Compound, Method, Remark, Activation energy from the adsorbed reactant [eV]
CH3CO(a) → CH3(a) + CO(a) on the cobalt (0001) surface, r2SCAN+rVV10//rev-vdW-DF2, the same calculation in rev-vdW-DF2 missed its lab check, 0.91